DFT results

crystal & space group & functional & remark & cell volume per atom [Å³ per atom] \\
\hline
delafossite ScAgO2 & R-3m & DFT (PBEsol) & - & 14 \\
cubic GaInAgLa & F$\bar{4}$3m & r²SCAN+rVV10 & - & 23 \\
tetragonal Ir$_{5}$Mo$_{4}$Mg & P4/mmm & r²SCAN+rVV10 & - & 15 \\
triclinic PtNi$_{3}$Rh$_{6}$Ir$_{4}$ & P1 & hybrid DFT (HSE06) & - & 13 \\
monoclinic CuPtLa$_{3}$ & C2/m & PET-MAD-S 1.6 (machine-learned potential) & - & 28 \\
hexagonal Bi$_{2}$Ti$_{6}$P & P$\bar{6}$2m & r²SCAN+D3(BJ) & - & 18 \\
monoclinic Zr$_{4}$Hf$_{4}$C$_{4}$N & C2/m & hybrid DFT (HSE06) & - & 15 \\
monoclinic Ni$_{5}$Pt$_{2}$Fe$_{5}$ & C2/m & MACE-MPA-0 (machine-learned potential) & - & 12 \\
cubic SnCa$_{6}$SiNF & F$\bar{4}$3m & hybrid DFT (HSE06) & - & 23 \\
monoclinic Ru$_{5}$CuNi$_{4}$Co$_{4}$ & Pm & DFT (r2SCAN) & doubtful & 12 \\
HfPtPd2 & I4/mmm & r²SCAN+D3(BJ) & - & 16 \\
rhombohedral CoCrLiIO$_{6}$ & R3 & MACE-MPA-0 (machine-learned potential) & doubtful: it relaxed to a cell whose proportions differ from the given one's by over 8% & 12 \\
monoclinic ordered MoAs$_{0.25}$P$_{0.75}$ & Pm & DFT (r2SCAN) & - & 15 \\
tetragonal NiCo$_{3}$Pd$_{2}$Fe$_{2}$Mn$_{4}$ & I4mm & DFT (r2SCAN) & - & 13 \\
tetragonal MoKCs$_{2}$BrCl$_{5}$ & I4mm & MACE-MPA-0+D3(BJ) (machine-learned potential) & - & 33 \\
tetragonal Sc$_{4}$PS$_{4}$ & I4/m & DFT (PBEsol) & - & 19 \\
orthorhombic Pt$_{3}$NiCo$_{4}$W$_{4}$Ti$_{4}$ & Immm & DFT (r2SCAN) & - & 14 \\
orthorhombic Ag$_{8}$V$_{5}$Ti & Amm2 & DFT (PBEsol) & doubtful & 16 \\
hexagonal MoHfSi & P$\bar{6}$2m & PET-OMAD-S (machine-learned potential) & - & 16 \\
monoclinic AlAu$_{2}$Ag$_{4}$Cu$_{2}$ & Cm & HSE12 & - & 16 \\
orthorhombic Ag$_{2}$GeTe$_{3}$ & Cmc2$_{1}$ & hybrid DFT (HSE06) & - & 32 \\
rhombohedral Al$_{4}$Pt$_{3}$Co & R3 & DFT (r2SCAN) & - & 14 \\
ZnPSeS2 & C2/m & r²SCAN+D4 & - & 21 \\
monoclinic Ba$_{2}$SiS$_{5}$ & Cm & DFT (PBEsol) & - & 26 \\
tetragonal Rh$_{8}$Ru & I4/mmm & DFT (r2SCAN) & - & 14 \\
triclinic Al$_{5}$Sc$_{3}$Y$_{16}$O$_{36}$ & P1 & DFT (LDA) & - & 13 \\
Mo5B2P & I4/mcm & DFT (PBEsol) & - & 12 \\
monoclinic In$_{3}$PAs$_{2}$ & Pm & GFN1-xTB (tight binding) & - & 28 \\
tetragonal Nb$_{2}$YLaO$_{8}$ & I$\bar{4}$ & optB88-vdW & - & 13 \\
CuCd2AlSe4 & I-4 & hybrid DFT (HSE06) & - & 25 \\
rhombohedral AlNdH$_{6}$ & R$\bar{3}$m & DFT (PBEsol) & - & 9 \\
InGaS2 & P21/m & PET-OMat-S (machine-learned potential) & - & 29 \\